Simulation summary

According to MACE-MPA-0 (machine-learned potential), Zr<sub>3</sub>TiSe<sub>12</sub> (#8) (remark: doubtful: it includes the strain energy of another functional's geometry) has an energy of mixing from ZrSe3 and TiSe3 in the P21/m structure of 6.161 meV/atom.